Calculated properties

With HSE06, we obtain for AgCd2AlSe4 (P1) (P1 order with 54% unlike pairs) an average volume per atom of 27.0 Å³/atom. Calculations on beta-Al2TiO5 (Cmcm) (-1% uniaxial strain along [001]) with PBEsol yield a computed Eg^dir of 3.227 eV. Calculations on Sn8PdAgLa4 (Cm, No. 8) with PBEsol yield an average volume per atom of 26.6 Å³/atom. Calculations on Pb7S6Te (R-3m, No. 166) with HSE06 yield a computed Eg^dir of 0.879 eV.